fluorinated anatase TiO2(101), with 5.2 terminal F and 5.2 bridging F per nm², surface Ti atom (bonded to 2 F and 3 O, and to 2 O of the adsorbate; 1.0 Å below the adsorbate-free surface's top heavy atom) beside intact adsorbed acetylacetone (enol), at a coverage of 0.86/nm² by PBEsol ΔSCF on r2SCAN+rVV10 geometries (remark: its lab check passed, but had no case like this; a bond of the surface opens; less sure, as electrons probably drifted into a level that the hole pulls down; less sure for a transition metal in a compound) => titanium 2p3/2 core-electron binding energy shift (ΔCEBE) from the same level in the substrate 0.76 eV